DFT results

Within r2SCAN meta-GGA, the (013) surface of ZrPtSi in Pnma is found to have a γ_surf of 2.13 J m⁻².
Experimentally, Na2Si2O5 (phase not stated) has a density of 2.496 g/cm³. Within r2SCAN meta-GGA, Na2Si2O5 in #33 is found to have a theoretical density of 2.60 g cm⁻³, an energy relative to the most stable decomposition products of -9 meV atom⁻¹ and a crystal binding energy relative to isolated atoms of 5.58 eV/atom.
Within r2SCAN meta-GGA, the (010) face of Sn16Cd8Be8AsP31 in #1 (remark: may be polar) is found to have a γ_surf of 0.91 J m⁻².
Within r2SCAN meta-GGA, BiPdBa in #187 is found to have a volume per atom of 31.8 Å³/atom.
Experiment gives Ti2N (P42/mnm) a density of 4.91 g/cm³ (X-ray density). Ti2N in #63 was studied in r2SCAN meta-GGA, where its theoretical density equals 4.79 g cm⁻³, its energy relative to the most stable decomposition products equals 159 meV atom⁻¹, its crystal binding energy relative to isolated atoms equals 6.02 eV/atom and its density of states at the Fermi energy equals 0.39 per eV per atom.
VK2S2F in #164 was studied in r2SCAN meta-GGA, where its heat of formation equals -1.86 eV/atom.
Within r2SCAN meta-GGA, a neutral vanadium monovacancy (v_V) in Ir2VTi in #63 (at the V-rich extreme) is found to have an energy of formation of 2.72 eV.
Within r2SCAN meta-GGA, the (101) face of chalcopyrite AlLiTe2 is found to have an electron affinity (semilocal DFT) of 2.85 eV and an ionization potential (semilocal DFT) of 5.63 eV.